The reaction O-[C3H9Si]* + ZrCl4 → O-ZrCl3* + [C3H9Si]Cl at a full inhibitor layer of (dimethylamino)trimethylsilane (bound by SiMe3(NMe2) + H* → SiC3H9* + C2H7N; 2.8 per nm²), less one molecule per cell, on amorphous SiO2 with 4.1 OH per nm² (1.45 nm² cell, gas at 10 Pa) was studied in transition-state theory on rev-vdW-DF2//r²SCAN+rVV10 (remark: not checked against measurements; one patch of a glass that a learned potential made; the slab has a lower form; with estimated vibrations), where its log10 of the net rate per site in s⁻¹, ignoring competing reactions (150 °C) equals -11.7, its log10 of the net rate per site in s⁻¹, ignoring competing reactions (250 °C) equals -9.5 and its log10 of the net rate per site in s⁻¹, ignoring competing reactions (350 °C) equals -8.1.